First-principles data

monoclinic Hf₃ZrS₄Se₄ (Pm, #6), 2D sheet, 1 layer thick
functional: PBE+D3(BJ)
conduction-band effective mass: 0.35 m_e

monoclinic TiGe₂O₆ (C2, #5)
functional: rigid-ion Morse (force field)
cell volume per atom: 18 Å³ per atom

monoclinic ordered Ge₁.₅Si₁.₅N₄ (Pm, #6)
functional: PBEsol
unit cell dimension a: 7.815 Å
b-axis length: 2.995 Å
lattice parameter c: 7.845 Å
D_calc: 4.313 g/cc
⟨d_NN⟩: 1.762 Å
cell angle beta (conventional cell): 119.7 degrees

BiSb3Te6, Cl substituting for Te (site 2 of 6) in a sheet, 1 in 12
functional: HSEsol
theoretical widest band gap in the vicinity of the Fermi level: 0.766 eV
theoretical occupied-unoccupied gap: 0.000 eV

In5GaAsN5 (Cm)
functional: LDA
ΔH_mix relative to In₅GaAs₆ (Cm) and In₅GaN₆ (Cm): 111.5 meV per atom

orthorhombic ordered Ge₀.₅Sn₀.₅O₂(010) surface (Cmmm, #65), film thickness 6.6 Å
functional: r2SCAN
theoretical band gap E_g: 1.9 eV

orthorhombic ordered Ga₀.₅Al₀.₅N (Pmc2₁, #26), neutral aluminum vacancy defect (Vac_Al), calculated in a cell of 32 atoms
functional: PBEsol
total spin magnetic moment of the cell: 3 μB
maximum local spin moment: 0.445 μB

hexagonal GST-147
functional: r2SCAN+rVV10
theoretical widest band gap in the vicinity of the Fermi level: 0.328 eV
theoretical occupied-unoccupied gap: 0.328 eV
observed: GeSb4Te7 (amorphous): optical gap = 0.5 eV (film, optical transmission)

SiS2 (P42/nmc), sheet, 1 layer
functional: HSE06@PBE
theoretical direct band gap: 3.340 eV

FeCo2NiB2 (Cm), neutral Co-on-Ni antisite, 36-atom cell
functional: PBEsol
mean outward NN displacement Δr around the defect: -0.004 Å
displacement d_max of the most displaced host atom: 0.023 Å

orthorhombic YSc₃AlN₅ (Imm2, #44), carbon dopant on a nitrogen site (C_N) (site 2 of 5), with 10% carbon
functional: PBEsol
unit cell dimension a: 3.179 Å
b-axis length: 4.518 Å
lattice parameter c: 15.96 Å
average bond length at the dopant site (6 nearest neighbors): 2.295 Å
change in cell volume per atom: 0.851 %

trigonal HfNbS₄ (P-3m1, #164), bismuth dopant on a sulfur site (Bi_S) (next to 3 Nb), with 6.25% bismuth
functional: r2SCAN+D3(BJ)
density of electronic states g(E) within roughly 0.4 eV on either side of the Fermi level: 0.318 states/eV per atom